Relaxed structures from a DFT study of these cases:
- an O vacancy with added NH near the interface of amorphous Al2O3 on amorphous In3GaZn2O8
- an O vacancy near the interface of amorphous Al2O3 on amorphous In3GaZn2O8

They can include metastable forms and reference structures, such as a clean host or a free molecule. Learned potentials proposed many of the starting structures, and made any amorphous part.

A periodic cell (Al52Ga10HIn30NO157Zn20, charge +6), relaxed in r2SCAN:
271
Lattice="11 0 0 0 11 0 0 0 26.1985" pbc="T T T"
O 7.524 9.456 0.247
O 0.292 10.035 0.206
In 8.234 3.49 0.384
O 5.457 7.101 0.391
In 2.535 3.729 0.593
Zn 3.584 0.318 0.691
Zn 6.9 0.21 0.784
O 9.12 5.189 1.013
Ga 5.7 5.257 0.968
O 6.026 3.219 1.137
In 3.437 7.423 1.054
In 9.376 9.099 1.067
O 1.302 7.707 1.151
O 3.834 5.193 1.369
In 0.008 6.037 1.353
Zn 0.044 2.445 1.584
O 9.19 2.212 1.712
O 3.246 9.67 1.681
O 3.3 2.016 1.866
Zn 1.315 9.679 1.923
O 1.006 3.988 2.256
O 9.348 7.496 2.416
O 5.836 0.066 2.452
O 0.838 0.775 2.499
O 8.786 10.511 2.58
Zn 8.356 5.745 2.703
In 5.33 2.103 2.751
O 6.412 5.679 2.765
O 3.968 7.267 3.105
Zn 4.176 5.214 3.341
Ga 10.288 0.143 3.409
Ga 2.321 1.488 3.384
Zn 8.854 2.73 3.511
In 4.311 9.496 3.455
O 0.485 6.52 3.601
O 0.152 9.448 3.575
O 7.145 1.953 3.946
O 9.346 4.519 4.028
Zn 2.266 7.11 4.085
Ga 10.128 7.756 4.096
O 4.698 3.516 4.19
In 7.244 10.669 4.152
O 3.559 0.399 4.256
In 0.566 4.459 4.269
O 6.055 8.938 4.396
O 10.031 1.481 4.621
In 6.339 6.881 4.643
O 2.622 5.303 4.747
O 1.692 2.512 4.805
O 2.879 8.721 5.025
O 8.48 7.122 5.059
Zn 1.13 9.52 5.24
In 6.368 2.901 5.616
O 8.729 10.154 5.677
In 3.154 3.698 5.821
O 6.765 5.005 5.843
O 10.822 8.14 5.896
Zn 4.307 0.486 6.019
O 6.3 0.518 6.014
In 8.915 5.048 6.06
O 0.062 4.787 6.318
In 9.136 1.061 6.463
Zn 1.157 1.534 6.45
O 5.148 6.93 6.453
O 4.56 2.405 6.617
O 1.483 10.63 6.738
O 8.202 2.986 6.801
In 8.84 8.39 6.85
Zn 0.399 6.565 6.95
In 3.762 8.304 6.854
Zn 5.795 5.462 7.519
O 2.121 2.936 7.606
O 10.712 1.513 7.738
O 9.409 6.472 7.679
O 4.311 10.201 7.652
O 1.84 7.807 7.796
In 6.443 10.679 7.933
Ga 0.985 9.534 8.08
O 7.237 8.72 8.2
O 8.251 0.616 8.359
In 4.013 2.657 8.602
O 4.268 4.751 8.6
O 10.257 9.283 8.786
In 7.793 2.82 8.898
In 0.425 3.073 8.912
O 5.895 1.863 9.121
O 6.946 4.832 9.108
Zn 8.747 5.65 9.276
O 9.613 3.902 9.693
Zn 2.35 7.583 9.715
O 1.81 9.736 9.76
In 3.915 10.192 9.823
In 9.55 0.18 9.889
O 3.16 1.223 9.926
O 4.209 8.016 9.902
In 6.83 8.309 10.197
O 6.021 10.299 10.153
Ga 10.298 8.171 10.333
O 1.814 3.809 10.414
In 5.136 5.082 10.427
O 10.978 1.536 10.516
O 0.711 6.995 10.53
O 8.715 7.223 10.52
Zn 1.4 0.298 10.773
O 8.211 1.656 10.822
Zn 6.371 1.122 10.886
Ga 2.804 2.518 11.252
O 6.189 6.588 11.346
O 4.484 3.316 11.443
O 10.035 9.621 11.509
In 1.274 5.378 11.72
In 9.525 2.949 11.784
O 3.388 5.865 11.88
H 5.028 2.697 12.009
In 4.505 7.759 12.058
O 3.648 9.822 12.052
Zn 8.028 6.324 12.222
O 2.107 1.273 12.382
O 8.058 4.436 12.567
O 6.285 8.88 12.593
O 5.589 1.391 12.706
O 10.992 4.084 12.692
Zn 5.318 10.493 12.873
Ga 9.957 8.985 13.275
O 10.033 1.519 13.412
O 8.672 7.633 13.51
O 0.671 8.309 13.612
Ga 0.825 1.379 13.67
In 2.429 9.524 13.692
Zn 3.365 5.802 13.871
O 3.686 3.513 13.977
O 3.632 7.729 13.967
O 1.341 5.665 14.05
Al 8.025 4.238 14.302
Ga 6.219 1.523 14.426
Al 0.251 4.299 14.505
In 7.132 8.711 14.542
O 7.7 2.539 14.622
O 1.216 10.901 14.646
O 1.276 2.816 14.732
N 3.239 2.76 14.708
O 9.387 9.91 14.81
Al 0.831 7.141 14.938
O 6.356 10.685 14.861
O 9.588 4.686 15.03
O 7.252 5.581 15.237
In 9.227 1.071 15.297
O 4.059 5.767 15.729
O 3.146 9.489 15.695
O 10.315 7.303 15.787
O 5.678 7.697 15.871
Al 3.745 7.782 15.915
O 5.303 1.654 16.049
Al 8.869 6.263 15.982
O 2.041 7.028 16.164
Al 5.769 5.841 16.299
Al 9.825 8.968 16.316
O 3.057 3.523 16.411
Al 1.861 10.52 16.353
O 0.709 4.467 16.508
O 8.16 8.197 16.535
O 10.478 2.217 16.582
Al 2.411 5.3 16.643
Al 1.294 2.664 16.663
Al 6.197 0.246 16.817
O 8.023 0.343 16.845
O 2.101 1.139 16.91
O 0.317 9.718 16.96
Al 4.598 2.892 17.123
O 5.748 4.212 17.158
Al 9.804 3.747 17.271
O 5.537 9.755 17.422
O 8.92 5.306 17.463
Al 6.564 8.204 17.481
O 8.132 2.994 17.589
O 6.618 6.377 17.887
O 3.913 7.718 17.862
Al 7.308 4.523 18.022
O 2.616 10.214 18.199
Al 8.012 1.409 18.291
O 2.529 5.336 18.404
Al 4.122 9.373 18.406
O 6.328 1.006 18.59
O 4.052 2.158 18.579
O 1.385 2.704 18.642
Al 0.888 9.608 18.722
Al 2.508 1.117 18.776
O 10.178 3.55 19.063
Al 2.813 6.959 19.059
O 1.391 7.974 19.195
O 6.831 8.469 19.224
Al 1.226 4.423 19.277
O 10.204 9.115 19.276
O 9.29 0.945 19.395
O 0.814 0.312 19.455
Al 10.844 1.922 19.484
O 0.091 5.745 19.471
Al 7.228 6.756 19.68
O 7.537 4.719 19.784
Al 5.073 1.531 19.931
Al 9.451 5.04 19.944
Al 10.679 7.44 19.913
O 8.947 6.802 19.978
O 4.516 9.36 20.13
Al 9.423 10.352 20.229
O 3.358 0.782 20.43
Al 6.297 9.688 20.463
O 3.51 6.701 20.667
O 5.918 2.829 20.93
O 1.905 4.265 20.943
O 5.998 6.318 20.879
O 7.955 10.021 21.011
O 5.829 0.369 21.122
O 0.425 1.968 21.187
Al 6.175 4.575 21.29
Al 0.886 0.239 21.42
O 1.877 9.765 21.405
Al 3.616 10.248 21.456
O 9.848 4.622 21.613
O 0.081 7.418 21.642
O 10.322 10.501 21.708
Al 2.949 5.449 21.754
Al 4.914 7.446 21.757
O 6.16 8.732 22.04
Al 1.34 3.071 22.127
Al 6.574 1.646 22.214
O 4.38 4.53 22.28
Al 1.607 8.156 22.374
Al 0.068 5.762 22.542
O 3.526 8.462 22.547
O 8.193 2.303 22.666
Al 7.591 9.55 22.676
O 7.176 4.83 22.802
O 1.856 6.324 22.817
O 2.725 2.373 22.987
Al 8.822 4.107 22.983
O 4.008 10.935 23.157
O 0.993 0.418 23.321
O 0.624 4.06 23.335
Al 10.436 10.03 23.396
O 7.061 0.077 23.507
Al 4.144 3.272 23.483
O 5.048 6.726 23.544
O 8.995 8.895 23.497
O 5.567 2.227 23.641
Al 2.628 0.793 23.795
O 9.746 5.851 23.761
O 0.71 8.828 23.856
Al 6.459 5.801 24.115
Al 8.543 1.507 24.238
Al 4.07 8.082 24.188
Al 5.415 10.914 24.275
Al 9.192 7.353 24.419
O 9.844 0.338 24.56
O 9.336 3.335 24.616
O 7.466 7.127 24.774
O 5.332 9.195 24.808
Al 0.058 3.821 24.96
O 3.985 3.331 25.261
O 2.759 8.005 25.317
Al 0.514 0.577 25.366
O 6.414 4.616 25.449
O 2.324 0.482 25.462
O 7.439 1.782 25.628
Al 5.677 2.591 25.562
Al 0.959 8.386 25.606
O 5.179 0.772 25.833
O 0.524 2.314 25.85
O 10.219 7.702 25.814
Al 6.494 8.244 25.769
O 0.962 4.952 25.961

A periodic cell (Al52Ga10HIn30NO157Zn20, charge +5, net moment 1 μB), relaxed in r2SCAN:
271
Lattice="11 0 0 0 11 0 0 0 26.1985" pbc="T T T"
O 0.32 10.029 0.218
O 7.534 9.445 0.28
In 8.231 3.499 0.378
O 5.451 7.092 0.413
In 2.535 3.7 0.6
Zn 3.612 0.281 0.72
Zn 6.915 0.217 0.767
Ga 5.699 5.245 0.979
O 9.145 5.182 1.015
O 6.017 3.215 1.128
In 3.437 7.404 1.102
In 9.402 9.102 1.073
O 1.308 7.702 1.181
O 3.831 5.174 1.387
In 0.031 6.024 1.386
Zn 0.043 2.408 1.594
O 9.183 2.208 1.686
O 3.269 9.637 1.719
O 3.305 1.997 1.874
Zn 1.333 9.682 1.942
O 1.02 3.943 2.281
O 5.845 0.075 2.427
O 9.413 7.483 2.413
O 0.84 0.754 2.521
O 8.842 10.505 2.583
In 5.339 2.096 2.732
O 6.442 5.659 2.74
Zn 8.383 5.748 2.702
O 3.975 7.226 3.156
Ga 2.319 1.488 3.392
Zn 4.139 5.161 3.356
Ga 10.319 0.101 3.48
Zn 8.879 2.729 3.485
In 4.294 9.445 3.522
O 0.54 6.495 3.637
O 0.215 9.427 3.621
O 7.17 1.96 3.908
O 9.382 4.51 4.019
Ga 10.181 7.733 4.099
In 7.257 10.669 4.095
O 4.678 3.473 4.19
Zn 2.311 7.085 4.221
O 3.509 0.339 4.252
In 0.582 4.425 4.295
O 6.11 8.922 4.313
O 10.062 1.506 4.62
In 6.334 6.872 4.59
O 1.705 2.485 4.836
O 2.626 5.253 4.781
O 8.499 7.107 5.013
O 2.967 8.663 5.176
Zn 1.209 9.458 5.288
In 6.354 2.876 5.576
O 8.79 10.168 5.582
O 6.776 4.979 5.741
O 6.306 0.512 5.944
In 3.148 3.681 5.894
O 10.842 8.102 5.91
Zn 4.287 0.467 5.982
In 8.911 5.045 6.037
In 9.098 1.072 6.42
O 0.054 4.752 6.36
O 5.169 6.916 6.395
Zn 1.129 1.468 6.456
O 4.562 2.357 6.61
O 8.169 2.993 6.783
In 8.841 8.401 6.77
O 1.443 10.584 6.793
Zn 0.382 6.535 7.006
In 3.844 8.258 7.075
Zn 5.806 5.421 7.398
O 2.087 2.847 7.609
O 4.287 10.3 7.629
O 10.655 1.475 7.741
O 9.358 6.473 7.651
O 1.82 7.739 7.854
In 6.394 10.725 7.896
O 7.175 8.752 8
Ga 0.982 9.453 8.12
O 8.197 0.631 8.3
O 4.206 4.672 8.365
In 3.978 2.573 8.589
O 10.208 9.298 8.749
In 7.726 2.824 8.87
In 0.372 3.063 8.875
O 6.859 4.855 9.041
O 5.862 1.834 9.145
Zn 8.693 5.642 9.244
O 4.332 8.056 9.406
O 9.533 3.881 9.635
In 9.563 0.199 9.767
Zn 2.394 7.487 9.772
O 1.811 9.684 9.8
In 3.897 10.187 9.806
In 6.613 8.184 9.893
O 3.138 1.194 9.951
O 6.007 10.235 10.143
In 4.931 5.182 10.21
O 1.794 3.808 10.341
Ga 10.156 8.188 10.299
O 0.543 7.008 10.417
O 8.55 7.257 10.429
O 10.968 1.528 10.489
Zn 1.335 0.231 10.823
O 8.181 1.609 10.765
Zn 6.362 1.039 10.893
Ga 2.719 2.502 11.232
O 6.065 6.576 11.25
O 3.187 6.227 11.256
O 4.357 3.435 11.379
O 10.028 9.646 11.476
In 1.206 5.438 11.557
In 9.444 2.893 11.741
H 4.982 2.818 11.829
O 3.638 9.69 12.025
Zn 7.935 6.385 12.17
In 4.515 7.69 12.163
O 2.074 1.257 12.379
O 10.919 4.114 12.442
O 8.009 4.476 12.542
O 5.549 1.361 12.663
O 6.186 8.814 12.755
Zn 5.308 10.471 12.903
Ga 9.926 9.019 13.242
O 10.068 1.595 13.423
O 8.651 7.665 13.458
O 0.631 8.327 13.626
Ga 0.875 1.448 13.746
In 2.403 9.478 13.689
O 3.987 3.763 13.948
O 1.2 5.68 13.914
O 3.542 7.558 13.971
N 5.124 3.734 14.13
Al 0.142 4.253 14.18
Al 8.006 4.261 14.277
Zn 3.106 5.726 14.256
Ga 6.179 1.574 14.408
O 7.711 2.552 14.595
In 7.155 8.749 14.606
O 1.267 10.925 14.646
O 1.193 2.97 14.705
O 9.392 9.947 14.791
O 9.622 4.735 14.926
Al 0.75 7.121 14.92
O 6.356 10.736 14.866
In 9.232 1.129 15.31
O 7.287 5.608 15.254
O 3.095 9.405 15.684
O 10.266 7.332 15.796
O 4.087 5.832 15.932
O 5.679 7.719 15.909
Al 8.915 6.192 15.971
Al 3.737 7.731 15.998
O 5.283 1.677 16.05
O 1.984 6.893 16.116
Al 9.803 9.017 16.317
Al 5.817 5.863 16.353
Al 1.875 10.539 16.36
O 3.007 3.61 16.456
O 10.509 2.194 16.613
Al 1.349 2.721 16.573
O 8.14 8.313 16.569
Al 6.196 0.284 16.818
O 8.031 0.349 16.845
Al 2.38 5.245 16.841
O 2.113 1.173 16.891
O 0.667 4.433 16.949
O 0.316 9.732 16.96
Al 4.52 2.942 17.075
O 5.791 4.196 17.144
Al 9.917 3.725 17.378
O 5.518 9.79 17.43
O 8.941 5.261 17.451
Al 6.567 8.247 17.501
O 8.197 2.968 17.647
O 6.651 6.395 17.911
O 3.859 7.76 17.904
Al 7.344 4.478 18.032
O 2.606 10.243 18.184
Al 8.045 1.38 18.313
Al 4.113 9.415 18.427
O 6.363 0.982 18.623
O 4.091 2.151 18.553
O 2.556 5.378 18.567
Al 0.868 9.62 18.724
Al 2.522 1.158 18.777
O 1.411 2.642 18.777
Al 2.811 7.005 19.147
O 10.205 3.54 19.177
Al 1.156 4.412 19.239
O 1.385 8.009 19.245
O 6.816 8.482 19.246
O 10.183 9.106 19.279
O 9.311 0.931 19.432
O 0.809 0.268 19.524
Al 10.878 1.899 19.548
O 0.053 5.772 19.489
Al 7.22 6.762 19.691
O 7.543 4.72 19.796
Al 5.095 1.538 19.916
Al 9.445 5.053 20
O 8.925 6.815 20.046
Al 10.666 7.451 19.951
O 4.514 9.377 20.148
Al 9.436 10.343 20.259
O 3.384 0.797 20.422
Al 6.298 9.697 20.484
O 3.51 6.742 20.741
O 5.929 2.831 20.936
O 5.993 6.319 20.896
O 1.837 4.294 20.967
O 7.958 10.028 21.036
O 5.822 0.372 21.148
O 0.404 1.928 21.271
Al 6.178 4.577 21.295
Al 0.883 0.211 21.465
O 1.917 9.779 21.477
Al 3.644 10.291 21.468
O 9.85 4.626 21.659
O 0.104 7.417 21.674
O 10.331 10.452 21.749
Al 2.926 5.443 21.76
Al 4.918 7.441 21.805
Al 1.331 3.074 22.14
O 6.164 8.733 22.063
Al 6.57 1.654 22.223
O 4.366 4.526 22.276
Al 1.637 8.152 22.414
Al 0.086 5.756 22.575
O 3.545 8.456 22.609
O 8.195 2.291 22.683
Al 7.6 9.543 22.694
O 7.182 4.823 22.813
O 1.869 6.319 22.865
O 2.72 2.359 22.995
Al 8.823 4.09 23.006
O 4.023 10.945 23.179
O 0.99 0.392 23.395
O 0.637 4.054 23.37
Al 10.439 10.001 23.44
O 7.067 0.067 23.534
Al 4.136 3.272 23.482
O 8.992 8.877 23.527
O 5.574 2.249 23.645
O 5.067 6.709 23.579
Al 2.638 0.788 23.825
O 9.766 5.841 23.804
O 0.719 8.807 23.89
Al 6.479 5.792 24.132
Al 4.082 8.054 24.235
Al 8.539 1.482 24.25
Al 5.423 10.887 24.293
Al 9.203 7.34 24.451
O 9.835 0.316 24.594
O 9.34 3.322 24.632
O 7.479 7.113 24.813
O 5.343 9.18 24.841
Al 0.058 3.82 24.985
O 3.985 3.334 25.262
Al 0.532 0.569 25.366
O 2.771 7.987 25.36
O 2.35 0.488 25.498
O 6.43 4.61 25.461
O 7.436 1.779 25.633
Al 5.674 2.586 25.556
Al 0.975 8.372 25.635
O 5.181 0.767 25.833
O 10.231 7.701 25.837
Al 6.504 8.231 25.804
O 0.536 2.307 25.861
O 0.971 4.943 25.991

A periodic cell (Al52Ga10HIn30NO157Zn20, charge +3, net moment 1 μB), relaxed in r2SCAN:
271
Lattice="11 0 0 0 11 0 0 0 26.1985" pbc="T T T"
O 0.331 10.048 0.223
O 7.538 9.451 0.286
In 8.228 3.502 0.393
O 5.438 7.101 0.385
In 2.547 3.709 0.62
Zn 3.611 0.314 0.743
Zn 6.913 0.227 0.771
O 9.183 5.185 0.974
Ga 5.705 5.258 0.976
O 6.02 3.219 1.12
In 3.439 7.424 1.114
In 9.411 9.111 1.091
O 1.312 7.719 1.172
O 3.843 5.184 1.402
In 0.065 6.022 1.407
Zn 0.056 2.396 1.622
O 9.191 2.224 1.692
O 3.287 9.651 1.72
O 3.316 2.016 1.894
Zn 1.353 9.718 1.952
O 1.048 3.942 2.281
O 5.855 0.11 2.418
O 9.458 7.475 2.402
O 0.876 0.777 2.566
O 8.879 10.521 2.587
O 6.499 5.681 2.682
Zn 8.437 5.731 2.686
In 5.357 2.126 2.755
O 4 7.24 3.15
Zn 4.15 5.161 3.386
Ga 10.344 0.097 3.527
Ga 2.352 1.534 3.451
Zn 8.902 2.739 3.507
In 4.319 9.466 3.532
O 0.593 6.5 3.618
O 0.252 9.43 3.622
O 7.193 1.971 3.912
O 9.445 4.523 3.991
Ga 10.225 7.729 4.098
In 7.285 10.704 4.106
O 4.716 3.494 4.208
Zn 2.35 7.103 4.248
O 6.171 8.931 4.222
O 3.533 0.347 4.266
In 0.653 4.429 4.308
In 6.399 6.888 4.532
O 10.099 1.538 4.618
O 2.676 5.277 4.807
O 1.793 2.553 4.902
O 8.548 7.13 4.994
O 3.002 8.685 5.187
Zn 1.24 9.475 5.31
In 6.358 2.857 5.6
O 6.857 4.973 5.646
O 8.857 10.206 5.559
O 6.312 0.501 5.936
O 10.878 8.112 5.897
Zn 4.28 0.476 6.023
In 8.968 5.038 6.022
In 3.187 3.826 6.096
O 0.108 4.804 6.326
O 5.22 6.928 6.304
In 9.194 1.086 6.457
Zn 1.21 1.546 6.511
O 4.554 2.348 6.627
O 8.19 2.982 6.773
In 8.882 8.424 6.761
O 1.433 10.627 6.798
Zn 0.407 6.563 7.039
In 3.894 8.236 7.083
Zn 5.931 5.459 7.298
O 9.385 6.474 7.639
O 10.723 1.605 7.727
O 2.146 2.858 7.75
O 4.321 10.284 7.651
O 1.825 7.774 7.863
In 6.442 10.764 7.908
O 7.208 8.773 7.965
O 4.216 4.682 8.11
Ga 0.997 9.497 8.141
O 8.301 0.605 8.33
In 4.067 2.581 8.665
O 10.234 9.281 8.774
In 7.777 2.806 8.866
O 6.865 4.867 8.952
O 5.943 1.736 9.051
In 0.46 3.009 9.059
Zn 8.708 5.613 9.221
O 4.385 7.927 9.284
O 9.552 3.862 9.674
Zn 2.343 7.564 9.802
O 1.854 9.729 9.807
In 3.955 10.129 9.823
In 9.502 0.117 9.938
In 4.807 5.47 9.942
In 6.657 8.171 9.862
O 3.315 1.192 10.098
O 6.044 10.193 10.168
Ga 10.155 8.134 10.292
O 0.539 6.965 10.44
O 8.555 7.205 10.421
O 10.949 1.466 10.541
O 1.964 3.704 10.534
Zn 1.499 0.385 10.787
O 8.132 1.6 10.816
Zn 6.291 1.051 10.9
O 4.648 3.54 10.961
O 3.169 6.309 11.197
O 6.053 6.586 11.215
Ga 3.094 2.525 11.475
H 5.406 3.387 11.548
O 9.938 9.562 11.503
In 1.264 5.399 11.585
In 9.39 2.913 11.765
O 3.643 9.577 12.03
Zn 7.894 6.365 12.159
In 4.543 7.601 12.284
O 2.159 1.284 12.447
O 10.869 4.15 12.429
O 7.963 4.456 12.537
O 5.386 1.293 12.619
O 6.178 8.771 12.832
Zn 5.297 10.425 12.936
Ga 9.886 8.936 13.263
O 10.046 1.593 13.422
O 3.799 3.794 13.485
O 8.615 7.59 13.509
Ga 0.865 1.436 13.73
O 0.599 8.28 13.653
In 2.365 9.432 13.662
N 4.985 3.632 13.9
O 1.196 5.628 13.991
O 3.455 7.427 14.018
Al 0.09 4.239 14.16
Al 7.915 4.23 14.267
Zn 3.165 5.499 14.25
Ga 5.976 1.685 14.36
O 7.608 2.526 14.57
In 7.149 8.773 14.649
O 1.23 10.894 14.625
O 1.106 2.948 14.729
O 9.352 9.912 14.79
O 9.56 4.68 14.921
O 6.324 10.782 14.852
Al 0.755 7.078 14.952
In 9.149 1.129 15.275
O 7.237 5.568 15.274
O 3.056 9.371 15.666
O 10.233 7.292 15.803
Al 8.894 6.128 15.938
O 5.642 7.686 15.917
O 4.034 5.802 15.987
Al 3.678 7.679 15.983
O 5.216 1.657 16.07
O 1.93 6.894 16.208
Al 9.778 8.984 16.313
Al 1.838 10.518 16.332
Al 5.77 5.834 16.368
O 2.94 3.591 16.469
O 10.444 2.17 16.626
Al 1.292 2.705 16.568
O 8.105 8.336 16.596
Al 6.167 0.27 16.751
O 7.997 0.343 16.839
O 2.049 1.151 16.891
Al 2.355 5.233 16.855
O 0.625 4.404 17.037
O 0.289 9.704 16.958
Al 4.469 2.943 17.052
O 5.747 4.183 17.191
Al 9.865 3.694 17.397
O 5.494 9.783 17.408
O 8.902 5.24 17.452
Al 6.524 8.232 17.497
O 8.148 2.952 17.68
O 6.624 6.384 17.926
O 3.843 7.755 17.912
Al 7.303 4.468 18.044
O 2.579 10.236 18.18
Al 8.004 1.351 18.312
Al 4.092 9.413 18.407
O 4.06 2.141 18.544
O 6.333 0.938 18.644
O 2.534 5.366 18.586
Al 0.845 9.607 18.715
Al 2.496 1.15 18.764
O 1.377 2.614 18.804
Al 2.788 7.001 19.14
O 10.168 3.527 19.199
Al 1.108 4.401 19.198
O 6.79 8.482 19.244
O 1.363 8.005 19.26
O 10.16 9.093 19.284
O 9.283 0.921 19.432
O 0.774 0.244 19.536
O 0.017 5.769 19.49
Al 10.849 1.887 19.558
Al 7.196 6.766 19.687
O 7.522 4.715 19.811
Al 5.07 1.533 19.901
Al 9.418 5.049 20.006
Al 10.644 7.445 19.957
O 8.898 6.814 20.064
O 4.494 9.392 20.135
Al 9.425 10.339 20.258
O 3.349 0.804 20.425
Al 6.277 9.71 20.466
O 3.49 6.748 20.739
O 5.91 2.828 20.932
O 5.974 6.317 20.897
O 1.797 4.296 20.96
O 7.937 10.045 21.029
O 5.778 0.37 21.163
O 0.378 1.916 21.285
Al 6.17 4.575 21.286
Al 0.873 0.202 21.461
O 1.915 9.778 21.49
Al 3.64 10.308 21.461
O 9.833 4.628 21.667
Al 2.902 5.437 21.739
O 0.092 7.415 21.679
Al 4.901 7.441 21.802
O 10.318 10.444 21.753
O 6.15 8.735 22.048
Al 1.31 3.074 22.135
Al 6.549 1.654 22.221
O 4.343 4.527 22.267
Al 1.633 8.149 22.416
Al 0.077 5.752 22.576
O 3.538 8.45 22.616
O 8.177 2.293 22.68
Al 7.582 9.548 22.684
O 7.17 4.826 22.81
O 1.86 6.314 22.861
O 2.704 2.364 22.996
Al 8.809 4.089 23.008
O 4.007 10.946 23.185
O 0.98 0.388 23.405
O 0.622 4.051 23.375
Al 10.429 10.004 23.445
O 7.051 0.072 23.527
Al 4.12 3.28 23.481
O 8.976 8.883 23.519
O 5.56 2.259 23.641
O 5.066 6.71 23.577
Al 2.627 0.794 23.829
O 9.762 5.85 23.809
O 0.712 8.807 23.89
Al 6.477 5.799 24.132
Al 4.085 8.054 24.24
Al 8.536 1.495 24.251
Al 5.411 10.894 24.293
Al 9.201 7.352 24.453
O 9.824 0.32 24.594
O 9.331 3.324 24.626
O 7.477 7.12 24.811
O 5.349 9.185 24.832
Al 0.05 3.829 24.998
O 3.98 3.346 25.262
Al 0.527 0.58 25.371
O 2.772 8.002 25.359
O 2.349 0.518 25.507
O 6.429 4.617 25.455
O 7.431 1.784 25.629
Al 5.67 2.594 25.556
Al 0.974 8.387 25.64
O 5.173 0.777 25.826
O 10.226 7.734 25.83
Al 6.507 8.242 25.804
O 0.512 2.312 25.87
O 0.987 4.947 25.991
